Computed values

r2SCAN+rVV10 on rescaled rev-vdW-DF2 geometries gives outward migration of oxygen at Ru(0001) (initial state: most stable site 2.15–4.3 Å deep, final state: most stable subsurface site down to 2.15 Å, moving atom: the most weakly adsorbed of 6 O per cell (10.5 nm⁻²), others remain adsorbed) (remark: not checked against measurements) an overall barrier (without zero-point energy) of 1.36 eV. PBE0-D3(BJ)/SMD//B3LYP-D4 gives H<sub>2</sub>O + SiF<sub>3</sub>(OAl(OH)<sub>2</sub>(H<sub>2</sub>O)) → SiF<sub>3</sub>(OH) + Al(OH)<sub>3</sub>(H<sub>2</sub>O) (in water) (undissociated species, c = 1 mol/L, pure H2O as implicit solvent only) (remark: checked against only a few measurements) a Gibbs energy of reaction at 25 °C of 28.1 kJ/mol. harmonic transition-state theory on RPBE//rev-vdW-DF2 predicts that the reaction Si<sub>3</sub>H<sub>8</sub>* → SiH<sub>3</sub>SiH<sub>2</sub>* + SiH<sub>3</sub>* on Si-terminated CoSi<sub>2</sub>(111) precovered with 3.6 CO per nm² (A = 1.12 nm²) has a log10 of the reaction probability per collision from the gas (300 °C, if the layer doesn't block it) of -20.0. rev-vdW-DF2 gives Mo(N(CH3)2)4 adsorbed on Si-terminated tetragonal MoSi2(112) precovered with 19.4 Mo per nm² (A = 1.65 nm²) (remark: this method missed its lab check on clean surfaces) an adsorption energy (negative if bound) of -5.13 eV. LAK with a full core hole on r2SCAN geometries predicts that an O atom (neighbours Zn at 1.90 Å (which has 3 O), Zn at 1.98 Å (4 O), Zn at 2.02 Å (4 O), In at 2.44 Å (6 O); 2.45 Å from the defect) at an O vacancy (charge +2; the missing O was bonded to 4 Zn; nearest metals Zn at 2.0 Å, Zn at 2.1 Å, Zn at 2.3 Å, Zn at 2.5 Å and Zn at 3.3 Å) in amorphous ternary oxide containing indium and zinc in a mole ratio of 1 to 5 (broadened by 1 eV, energy scale aligned to the experimental peak of ZnO) (remark: such values missed their lab check; a learned potential made the glass; includes a lasting rearrangement of the glass) has an onset of the O K-edge absorption (where the cross-section reaches 0.25 Mb) of 531.21 eV, a centroid of the O K-edge absorption (over 528 to 548 eV) of 538.23 eV, a peak energy of the O K-edge absorption (1st of 3 peaks) of 534.0 eV, a peak energy of the O K-edge absorption (2nd of 3 peaks) of 537.5 eV and a peak energy of the O K-edge absorption (3rd of 3 peaks) of 543.0 eV. r2SCAN+rVV10 on r2SCAN geometries gives Rh interstitial in a-SiBCN with 8% H (average of the lowest-energy sites of the cells) (remark: not checked against measurements; the glass is a bond-switching model; the guest binds to a flaw of the glass in some cells; charge or spin leaves the guest in some cells; an electronic state is unsure) a transition level above valence band (+1/-1) of 1.29 eV. r2SCAN+rVV10 gives rocksalt MgO with 4 Mg replaced by Be in a supercell of 16 formula units (one quasi-random cell, (001) film clamped to the lattice of VN, space group P1, pseudocubic axes a ≤ b) (remark: not checked against measurements; the film keeps a shear from its dopants' order; includes local shifts around the defects) an ionic polarization from formal charges of 50.8 μC/cm². G0W0@ωB97X-D3(BJ)//ωB97X-D3(BJ) predicts that gaseous Nb(SiMe3)F4 (name: tetrafluoro(trimethylsilyl)niobium) (remark: not checked against measurements) has a binding energy of occupied level 13 (counted from the highest, with levels of like energy grouped) of 15.9 eV, a binding energy of occupied level 14 (counted from the highest, with levels of like energy grouped) of 16.2 eV, a binding energy of occupied level 15 (counted from the highest, with levels of like energy grouped) of 16.3 eV, a binding energy of occupied level 16 (counted from the highest, with levels of like energy grouped) of 16.3 eV, a binding energy of occupied level 17 (counted from the highest, with levels of like energy grouped) of 16.6 eV and a binding energy of occupied level 18 (counted from the highest, with levels of like energy grouped) of 17.2 eV. PBEsol ΔSCF on r2SCAN+rVV10 geometries predicts that an N atom (bonded to 2 C and Si) of intact adsorbed SiH3(NiPr2) on bare W(110) surface (θ = 0.88 nm⁻²) (remark: not checked against measurements; partly dissociated, with a bond stretched by over 18%; at best metastable, as a reacted form is lower) has a core-level N 1s binding-energy shift (relative to N bonded to 2 C and Si in gaseous SiH3(NiPr2), after adding the adsorbate-free surface's work function) of -0.71 eV. HSE06 on r2SCAN+rVV10 geometries predicts that t-HfO<sub>2</sub>:Gd (P42/nmc) with 6.25% Gd on the cation sublattice and 1.56% charge-compensating V_O on the O sublattice (epitaxially strained to the (001) plane of the polar phase at +1% biaxial strain, in its own lowest-energy orientation, single Hf<sub>30</sub>Gd<sub>2</sub>O<sub>63</sub> SQS) (remark: not checked against measurements; the tetragonal cell is distorted, and is tetragonal only on average; 4f levels left out) has a highest filled level relative to the polar Pca21 film's (aligned at the anions) of 0.00 eV and a lowest empty level relative to the polar Pca21 film's (aligned at the anions) of 0.95 eV. DD-PBE0 on HSE06 geometries predicts that an In substitutional on Hf complexed with a La substitutional on Hf (In<sub>Hf</sub>–La<sub>Hf</sub>) in monoclinic hafnium oxide (No. 14) (charge -1, spin 1/2, about C1 symmetry, nucleus: Hf with 7 O at 2.05 to 2.21 Å, 2.18 Å from the atom with the most spin) (remark: this charge is never the stable one) has a net spin on the atom (in its Voronoi cell) of -0.006 electrons. r2SCAN+rVV10 on r2SCAN geometries gives brittle cleavage parallel to the (100) crystallographic plane of barium zirconate (No. 221) (cubic perovskite phase, separation between atomic layers spaced 2.10 Å, Zr/O outer layer on one fracture face and Ba/O outer layer on the other) (remark: not checked against measurements) a peak traction (in rigid separation, estimated at r2SCAN's peak opening) of 19.7 GPa.